monoclinic ZrO2(-111) hydroxylated to 4.5 bridged OH groups/nm², N atom (bonded to 2 H and N; donating an H bond to O) of intact adsorbed N2H4, surface concentration Γ = 0.75 nm⁻² / r²SCAN on r²SCAN+rVV10 geometries / ground-state QTAIM charge of N: -0.84 e / QTAIM charge of N in the presence of the core hole, including the hole's charge: -0.91 e / Bader electrons gained by the adsorbate upon core-hole creation (overestimates the charge transfer): 0.15
adsorbate-free β-Si3N4(0001), surface N atom (bonded to H and 2 Si; 0.3 Å below the adsorbate-free surface's top heavy atom; one of 2 alike) beside reacted SiH3(NiPr2) (split into C6H14NSi (on N and Si), H (on Si) and 2 × H (on N)), surface concentration Γ = 0.67 nm⁻² / r²SCAN on r²SCAN+rVV10 geometries (remark: the surface is metastable, as it has a lower form; other products may be lower) / ground-state QTAIM charge of N: -1.95 e / QTAIM charge of N in the presence of the core hole, including the hole's charge: -1.57 e / spread of initial-state N 1s binding-energy shifts over like sites (maximum minus minimum): 0.17 eV
NH2/H-terminated AlN(10-10) (one NH2 on each top-layer Al, one H on each top-layer N), N atom (in CH6AlN2; bonded to H, N and Al; accepting 2 H bonds from N, donating an H bond to N) of the adsorbed product of the step N-AlMe2* + N2H4 → N-AlMe(NHNH2)* + CH4 (earlier: AlMe3 monomer binds at N-H and loses Me as CH4), surface concentration Γ = 1.08 nm⁻² / r²SCAN on r²SCAN+rVV10 geometries (remark: the product may have lower forms) / ground-state QTAIM charge of N: -1.17 e / QTAIM charge of N in the presence of the core hole, including the hole's charge: -1.03 e / Bader electrons gained by the adsorbate upon core-hole creation (overestimates the charge transfer): 0.19
bare Ta(110) slab, N atom (in C6H14NSi; bonded to 2 C and Si) of reacted SiH3(NiPr2) (split into C6H14NSi (on Ta) and 3 × H (on Ta)), surface concentration Γ = 0.81 nm⁻² / r²SCAN on r²SCAN+rVV10 geometries (remark: other products may be lower) / ground-state QTAIM charge of N: -1.54 e / QTAIM charge of N in the presence of the core hole, including the hole's charge: -1.34 e / Bader electrons gained by the adsorbate upon core-hole creation (overestimates the charge transfer): 0.78
hydroxylated anatase TiO2(001) surface (4.7 terminal OH/nm²), N atom (bonded to 2 H and N, and to Ti of the surface; one of 2 alike) of intact adsorbed N2H4, surface concentration Γ = 0.78 nm⁻² / r²SCAN on r²SCAN+rVV10 geometries (remark: the real surface's full reconstruction is left out) / ground-state QTAIM charge of N: -0.81 e / QTAIM charge of N in the presence of the core hole, including the hole's charge: -0.94 e / Bader electrons gained by the adsorbate upon core-hole creation (overestimates the charge transfer): 0.24
wurtzite GaN, Rh at an interstitial site (Rh_i), charge +3, atom: N with 4 Ga at 2.01 to 2.05 Å and 1 Rh at 2.21 Å, 2.2 Å from the defect / r2SCAN meta-GGA / N Bader charge q (ground state): -1.51 e / change in N Bader charge relative to the perfect crystal: 0.10 e
(101) surface of α-cristobalite SiO2 with a single-silanol density of 4.9 nm⁻², N atom (in C4H13MoN2O; bonded to 2 C and Mo; one of 2 alike) of the adsorbed product of the step O-Mo(NMe2)3* + H2O → O-Mo(NMe2)2(OH)* + HNMe2 (earlier: Mo(NMe2)4 binds at O-H and loses NMe2 as HNMe2), surface concentration Γ = 0.61 nm⁻² / r²SCAN on r²SCAN+rVV10 geometries (remark: not fully relaxed in its magnetic state; the product may have lower forms) / ground-state QTAIM charge of N: -1.12 e / QTAIM charge of N in the presence of the core hole, including the hole's charge: -1.12 e / Bader electrons gained by the adsorbate upon core-hole creation (overestimates the charge transfer): 0.16 / spread of initial-state N 1s binding-energy shifts over like sites (maximum minus minimum): 0.12 eV
Si2N2O in Cmc21, vacancy of O next to interstitial H, charge +1, atom: N with 3 Si at 1.69 to 1.75 Å, 2.6 Å from the defect / r2SCAN meta-GGA (remark: the H fills the vacancy) / N Bader charge q (ground state): -2.29 e / change in N Bader charge relative to the perfect crystal: 0.02 e
clean cubic TaN(100) in a distorted geometry, N atom (bonded to 2 C and Ta, and to Ta of the surface; N-C 1.47 Å, N-Ta 2.27 Å, N-surface Ta 2.33 Å) of intact adsorbed Ta(NMe2)5, surface concentration Γ = 0.65 nm⁻² / r²SCAN on r²SCAN+rVV10 geometries (remark: the thin slab distorts; the surface is metastable, as it has a lower form; partly dissociated, with a bond stretched by over 18%) / ground-state QTAIM charge of N: -1.28 e / QTAIM charge of N in the presence of the core hole, including the hole's charge: -1.20 e / Bader electrons gained by the adsorbate upon core-hole creation (overestimates the charge transfer): 0.64
hydroxylated bixbyite In2O3(111), with 3.4 bridging OH per nm², N atom (in C12H33HfN4; bonded to 2 C and Hf; N-C 1.45 to 1.46 Å, N-Hf 2.07 Å; one of 2 alike) of reacted Hf(NEtMe)4 (turned into C12H33HfN4 (with H from the slab, on O)), coverage 0.56 per nm² / r²SCAN on r²SCAN+rVV10 geometries (remark: other products may be lower) / ground-state QTAIM charge of N: -1.28 e / QTAIM charge of N in the presence of the core hole, including the hole's charge: -1.20 e / Bader electrons gained by the adsorbate upon core-hole creation (overestimates the charge transfer): 0.16 / spread of initial-state N 1s binding-energy shifts over like sites (maximum minus minimum): 0.19 eV
bare Co(0001) slab, N atom (bonded to 2 C) of intact adsorbed 1,2,4-triazole, surface concentration Γ = 1.19 nm⁻² / r²SCAN on r²SCAN+rVV10 geometries / ground-state QTAIM charge of N: -1.23 e
orthorhombic Hf0.5Zr0.5O2 between TiN(111) electrodes with 5.6 more O per nm², N atom (bonded to 5 Ti at 1.96 to 2.11 Å; 2.2 Å from the defect's centre; 1.1 Å into the electrode from the electrode's outer plane that the polarization points towards) at a Ti vacancy (2.3 Å into the electrode from the electrode's outer plane that the polarization points towards) in a stack / r2SCAN meta-GGA (remark: one small model of the interface; the oxide has a head-to-head domain wall) / ground-state QTAIM charge of N: -1.72 e
monoclinic HfO2(010) slab contacted on both sides by TiN(001), with a surplus of 7.5 O atoms nm⁻², N atom (bonded to 1 C at 1.42 Å and 4 Ti at 2.16 to 2.22 Å; bonded to the added C; in the electrode's outer plane) at C on O's site (1.0 Å outside the electrode's outer plane) in a stack / r2SCAN meta-GGA (remark: one small model of the interface; includes a wider rearrangement of the stack; atoms move off their sites) / ground-state QTAIM charge of N: -1.55 e
hydroxylated α-Al2O3 (0001) facet with bridge-bonded OH at a surface concentration of 15.3/nm², N atom (bonded to 3 C and Al) of intact adsorbed AlH3(NEtMe2), surface concentration Γ = 0.73 nm⁻² / r²SCAN on r²SCAN+rVV10 geometries / ground-state QTAIM charge of N: -1.21 e / QTAIM charge of N in the presence of the core hole, including the hole's charge: -1.19 e / Bader electrons gained by the adsorbate upon core-hole creation (overestimates the charge transfer): 0.09
OH-terminated amorphous InGaZnO4 (6.9 OH nm⁻²), N atom (bonded to 2 C and Hf, and to Ga of the surface) of intact adsorbed Hf(NEtMe)4, surface concentration Γ = 0.43 nm⁻² / r²SCAN on r²SCAN+rVV10 geometries (remark: one small patch, and a learned potential made the glass; the surface is metastable, as it has a lower form; at best metastable, as a reacted form is lower) / ground-state QTAIM charge of N: -1.28 e / QTAIM charge of N in the presence of the core hole, including the hole's charge: -1.20 e / Bader electrons gained by the adsorbate upon core-hole creation (overestimates the charge transfer): 0.23
bare Cu(100) slab, N atom (in H3N2; bonded to H and N, and to 2 Cu of the surface) of the adsorbed product of the step N2H4 → NHNH2* + H* (N2H4 dissociates at a bond to H), surface concentration Γ = 0.99 nm⁻² / r²SCAN on r²SCAN+rVV10 geometries (remark: the product may have lower forms) / ground-state QTAIM charge of N: -0.84 e / QTAIM charge of N in the presence of the core hole, including the hole's charge: -0.86 e / Bader electrons gained by the adsorbate upon core-hole creation (overestimates the charge transfer): 0.56